Compound, Symmetry, Functional, Result
Pb3SnS4, Pm-3m, PBEsol, calculated density 7.160 g/cm^3; mean nearest-neighbour (NN) spacing 2.931 Å; length of lattice vector a 5.862 Å; average distance from Pb to its 6 nearest neighbors 2.931 Å; average distance from Sn to its 6 nearest neighbors 2.931 Å
Al2GaInO6, Cm, LDA, calculated density 5.495 g/cm^3; mean nearest-neighbour (NN) spacing 1.869 Å; length of lattice vector a 11.37 Å; unit-cell edge length b 2.985 Å; unit-cell parameter c 6.177 Å; lattice angle β of the conventional cell 105.2 deg
VTi2ZrHfN5, Imm2, PBEsol, calculated density 7.957 g/cm^3; mean nearest-neighbour (NN) spacing 2.130 Å; length of lattice vector a 3.059 Å; unit-cell edge length b 4.348 Å; unit-cell parameter c 15.26 Å; average distance from Zr to its 6 nearest neighbors 2.203 Å
Pb7Ba3Ge2, C2/m, r2SCAN, calculated density 8.541 g/cm^3; mean nearest-neighbour (NN) spacing 3.203 Å; length of lattice vector a 12.81 Å; unit-cell edge length b 7.142 Å; unit-cell parameter c 9.574 Å; lattice angle β of the conventional cell 117.0 deg
Al2Sc3N5, Immm, PBEsol, calculated density 4.269 g/cm^3; mean nearest-neighbour (NN) spacing 2.105 Å; length of lattice vector a 3.033 Å; unit-cell edge length b 4.383 Å; unit-cell parameter c 15.15 Å; average distance from Al to its 6 nearest neighbors 2.107 Å
SiGe3, P-4m2, PBE, calculated density 4.476 g/cm^3; mean nearest-neighbour (NN) spacing 2.446 Å; average distance from Ge to its 4 nearest neighbors 2.463 Å; average distance from Si to its 4 nearest neighbors 2.435 Å
Ga6InAlSb8, F-43m, r2SCAN, calculated density 5.358 g/cm^3; mean nearest-neighbour (NN) spacing 2.671 Å; length of lattice vector a 12.39 Å; average distance from Al to its 4 nearest neighbors 2.688 Å; average distance from In to its 4 nearest neighbors 2.772 Å
Co3Ir6Ag2Cu, Pm, PBEsol, calculated density 16.66 g/cm^3; mean nearest-neighbour (NN) spacing 2.562 Å; length of lattice vector a 6.267 Å; unit-cell edge length b 2.696 Å; unit-cell parameter c 9.841 Å; lattice angle β of the conventional cell 105.3 deg
Zn4S3O, P3m1, PBEsol, calculated density 4.498 g/cm^3; mean nearest-neighbour (NN) spacing 2.182 Å; length of lattice vector a 3.660 Å; unit-cell parameter c 11.89 Å; average distance from O to its 4 nearest neighbors 2.110 Å; average distance from S to its 4 nearest neighbors 2.286 Å
NbBiSe4, Pmn21, PBE+D3(BJ), calculated density 6.699 g/cm^3; mean nearest-neighbour (NN) spacing 2.610 Å; length of lattice vector a 3.711 Å; unit-cell edge length b 6.965 Å; unit-cell parameter c 11.85 Å; ⟨d_NN⟩ for Se 2.611 Å
Pb4Ag, Ccce, PBEsol, calculated density 11.06 g/cm^3; mean nearest-neighbour (NN) spacing 2.933 Å; length of lattice vector a 6.874 Å; unit-cell edge length b 12.05 Å; unit-cell parameter c 6.789 Å; average distance from Ag to its 8 nearest neighbors 2.966 Å
Ag3CuCl4, P-43m, PBE, calculated density 4.302 g/cm^3; mean nearest-neighbour (NN) spacing 2.452 Å; length of lattice vector a 5.889 Å; average distance from Cu to its 4 nearest neighbors 2.350 Å; average distance from Ag to its 4 nearest neighbors 2.623 Å
AlScN2, Cm, PBE, calculated density 3.364 g/cm^3; mean nearest-neighbour (NN) spacing 1.950 Å; length of lattice vector a 5.864 Å; unit-cell edge length b 10.11 Å; unit-cell parameter c 4.992 Å; lattice angle β of the conventional cell 90.04 deg
SnHf2TiO8, P3m1, PBEsol, calculated density 3.212 g/cm^3; mean nearest-neighbour (NN) spacing 1.872 Å; length of lattice vector a 6.198 Å; unit-cell parameter c 10.12 Å; average distance from Hf to its 4 nearest neighbors 1.928 Å; average distance from Ti to its 4 nearest neighbors 1.814 Å
Ag3Ga3Ta2, P-4m2, PBE, calculated density 10.86 g/cm^3; mean nearest-neighbour (NN) spacing 2.801 Å; length of lattice vector a 4.562 Å; unit-cell parameter c 6.574 Å; average distance from Ga to its 12 nearest neighbors 2.946 Å; average distance from Ag to its 12 nearest neighbors 2.953 Å
SnTiF8, Cmmm, PBE+D3(BJ), calculated density 4.012 g/cm^3; mean nearest-neighbour (NN) spacing 1.892 Å; length of lattice vector a 5.691 Å; unit-cell edge length b 8.124 Å; unit-cell parameter c 5.705 Å; average distance from Sn to its 6 nearest neighbors 2.019 Å
Al2YLaO6, P4/mmm, PBE, calculated density 5.864 g/cm^3; mean nearest-neighbour (NN) spacing 2.037 Å; average distance from La to its 12 nearest neighbors 2.681 Å; average distance from Y to its 12 nearest neighbors 2.647 Å
ZnCdAl4O8, F-43m, PBEsol, calculated density 4.881 g/cm^3; mean nearest-neighbour (NN) spacing 1.941 Å; length of lattice vector a 8.257 Å; average distance from Cd to its 4 nearest neighbors 2.071 Å; average distance from Zn to its 4 nearest neighbors 1.994 Å
Ga4SbAs2P, P-42m, r2SCAN, calculated density 5.128 g/cm^3; mean nearest-neighbour (NN) spacing 2.446 Å; length of lattice vector a 5.734 Å; unit-cell parameter c 5.725 Å; average distance from As to its 4 nearest neighbors 2.472 Å; average distance from Sb to its 4 nearest neighbors 2.580 Å
Mo3SeS5, Cm, PBE+D3(BJ), calculated density 5.528 g/cm^3; mean nearest-neighbour (NN) spacing 2.412 Å; length of lattice vector a 5.494 Å; unit-cell edge length b 9.516 Å; unit-cell parameter c 6.325 Å; lattice angle β of the conventional cell 106.7 deg
PtWTe4, P21/m, r2SCAN+D3(BJ), calculated density 9.268 g/cm^3; mean nearest-neighbour (NN) spacing 2.694 Å; length of lattice vector a 6.580 Å; unit-cell edge length b 3.793 Å; unit-cell parameter c 12.93 Å; lattice angle β of the conventional cell 98.98 deg
SnTiZr2Pb4O12, I4mm, PBEsol, calculated density 8.288 g/cm^3; mean nearest-neighbour (NN) spacing 2.088 Å; length of lattice vector a 5.732 Å; unit-cell parameter c 16.70 Å; ⟨d_NN⟩ for Ti 1.792 Å; ⟨d_NN⟩ for Sn 1.968 Å
K3Ag, Pm-3m, PBE, calculated density 1.930 g/cm^3; mean nearest-neighbour (NN) spacing 4.091 Å; length of lattice vector a 5.786 Å; average distance from K to its 12 nearest neighbors 4.091 Å; average distance from Ag to its 12 nearest neighbors 4.091 Å
Y3As2P, Immm, PBEsol, calculated density 5.347 g/cm^3; mean nearest-neighbour (NN) spacing 2.833 Å; length of lattice vector a 4.028 Å; unit-cell edge length b 5.703 Å; unit-cell parameter c 12.10 Å; average distance from As to its 6 nearest neighbors 2.863 Å